crystal; case; functional; remark; minimum energy thermochemically required for the reaction at 0 K [eV]
the gas-phase dissociative electron attachment e⁻ + Ge(SH) → Ge + SH⁻; -; ωB97M-V//ωB97X-D3(BJ); "not checked against measurements; an atom's spin-orbit lowering may be too small"; 1.04
the gas-phase dissociative electron attachment e⁻ + SiMe(OMe) → SiMe⁻ + OCH3; -; ωB97M-V//ωB97X-D3(BJ); not checked against measurements; 4.04
the gas-phase dissociative ionization e⁻ + SiF3(dmp) → SiF3⁺ + dmp + 2 e⁻; dmp: 3-dimethylaminopropyl; B2GP-PLYP-D3(BJ)//ωB97X-D3(BJ); not checked against measurements; 13.42
the gas-phase ion-pair formation e⁻ + SiH2(NMe3) → SiH2⁻ + NMe3⁺ + e⁻; -; r²SCAN-D4//ωB97X-D3(BJ); not checked against measurements; 7.58
gas-phase electron-impact dissociative ionization e + ScCl3(C2H4) → ScCl3⁺ + C2H4 + 2e; -; ωB97M-V//ωB97X-D3(BJ); not checked against measurements; 11.76
gas-phase ion-pair formation e⁻ + Ge(NMe2) → Ge⁺ + NMe2⁻ + e⁻; -; B2GP-PLYP-D3(BJ)//ωB97X-D3(BJ); not checked against measurements; 10.52
gas-phase dissociative electron attachment e⁻ + SnH3(NHMe) → SnH3 + NHMe⁻; -; PBE0-D3(BJ)//ωB97X-D3(BJ); not checked against measurements; 2.40
gas-phase dissociative ionization e⁻ + AlMe2(SiCl3) → AlMe(SiCl3)⁺ + CH3 + 2 e⁻; -; PBE0-D3(BJ)//ωB97X-D3(BJ); not checked against measurements; 10.03
dissociative attachment process e + AsOI → O⁻ + AsI in the gas phase; -; r²SCAN-D4//ωB97X-D3(BJ); not checked against measurements; 3.55
Cl⁻ + GaHF⁺ ion-pair channel of gas-phase GaHFCl under electron impact; -; ωB97M-V//ωB97X-D3(BJ); not checked against measurements; 8.65
O⁻ + IrH⁺ ion-pair channel of gas-phase Ir(O)H under electron impact; -; r²SCAN-D4//ωB97X-D3(BJ); not checked against measurements; 12.48
gas-phase dissociative electron attachment e⁻ + BCl3(py) → BCl2(py)⁻ + Cl; py: pyridine; ωB97M-V//ωB97X-D3(BJ); not checked against measurements; 2.90
RuOI + O⁺ + 2e⁻ channel in the electron ionization of gas-phase RuO2I; -; CCSD(T)//ωB97X-D3(BJ); "not checked against measurements; some of this molecule's thresholds have a large triples correction; a ground state's spin is unsure"; 18.80
gas-phase dissociative ionization e⁻ + In(OMe)2 → In(OMe) + OCH3⁺ (rearranged) + 2 e⁻; -; CCSD(T)//ωB97X-D3(BJ); not checked against measurements; 8.26
gas-phase ion-pair formation e⁻ + MoO2EtCl → MoO2Cl⁻ + C2H5⁺ + e⁻; -; r²SCAN-D4//ωB97X-D3(BJ); "not checked against measurements; a ground state's spin is unsure"; 8.73
the gas-phase ion-pair formation e⁻ + HN3 → N2⁺ + NH⁻ + e⁻; parent molecule: hydrazoic acid; CCSD(T)//ωB97X-D3(BJ); not checked against measurements; 15.78
gas-phase dissociative ionization e⁻ + HfCl3(OPh) → HfCl2(OPh) + Cl⁺ + 2 e⁻; -; PBE0-D3(BJ)//ωB97X-D3(BJ); not checked against measurements; 18.21
dissociative attachment process e + MoF4(NH2) → F⁻ + MoF3(NH2) in the gas phase; -; r²SCAN-D4//ωB97X-D3(BJ); not checked against measurements; 1.62
dissociative electron ionisation of an isolated SO molecule (products: S, O⁺, 2 e⁻); -; r²SCAN-D4//ωB97X-D3(BJ); not checked against measurements; 19.33
electron-impact ion-pair formation from gas-phase FeBr(CO)3 producing FeBr(CO)2⁻ and CO⁺; -; ωB97M-V//ωB97X-D3(BJ); "not checked against measurements; the double hybrid and the other functionals disagree; a ground state's spin is unsure; spin-contaminated"; 12.90
O⁻ + MoOCl2(AsH3)⁺ ion-pair channel of gas-phase MoO2Cl2(AsH3) under electron impact; -; PBE0-D3(BJ)//ωB97X-D3(BJ); not checked against measurements; 11.42
the gas-phase ion-pair formation e⁻ + LaHCl2 → LaHCl⁺ + Cl⁻ + e⁻; -; ωB97M-V//ωB97X-D3(BJ); not checked against measurements; 7.54
the gas-phase dissociative electron attachment e⁻ + Ge2H6 → GeH2(GeH3)⁻ + H; -; ωB97M-V//ωB97X-D3(BJ); not checked against measurements; 1.36
gas-phase dissociative electron attachment e⁻ + SeMeCl → SeMe⁻ + Cl; -; ωB97M-V//ωB97X-D3(BJ); not checked against measurements; 0.96
Si(OH)3 + F⁺ + 2e⁻ channel in the electron ionization of gas-phase SiF(OH)3; -; B2GP-PLYP-D3(BJ)//ωB97X-D3(BJ); not checked against measurements; 24.35
gas-phase ion-pair formation e⁻ + TaCl4(NEtMe) → TaCl3(NEtMe)⁺ + Cl⁻ + e⁻; -; r²SCAN-D4//ωB97X-D3(BJ); not checked against measurements; 6.55
the gas-phase dissociative ionization e⁻ + PtCl(CO)2 → PtCl(CO) + CO⁺ + 2 e⁻; -; B2GP-PLYP-D3(BJ)//ωB97X-D3(BJ); not checked against measurements; 15.12
gas-phase dissociative ionization e⁻ + BH2(NMe2) → BH2 + NMe2⁺ + 2 e⁻; -; r²SCAN-D4//ωB97X-D3(BJ); "not checked against measurements; a ground state's spin is unsure; the ion is taken intact, though it has a lower isomer"; 13.93
gas-phase dissociative ionization e⁻ + InMe(NEtMe) → InMe + NEtMe⁺ (rearranged) + 2 e⁻; -; PBE0-D3(BJ)//ωB97X-D3(BJ); not checked against measurements; 6.30
dissociative attachment process e + CH3CF2CH3 → F⁻ + CH3CFCH3 in the gas phase; parent molecule: 2,2-difluoropropane; ωB97M-V//ωB97X-D3(BJ); not checked against measurements; 1.90
gas-phase dissociative electron attachment e⁻ + Mo(NtBu)(OH)2 → Mo(NtBu)(OH)⁻ + OH; -; B2GP-PLYP-D3(BJ)//ωB97X-D3(BJ); "not checked against measurements; a ground state's spin is unsure; spin-contaminated"; 3.49
gas-phase dissociative electron attachment e⁻ + AlMe(SMe) → Al(SMe)⁻ + CH3; -; B2GP-PLYP-D3(BJ)//ωB97X-D3(BJ); not checked against measurements; 1.39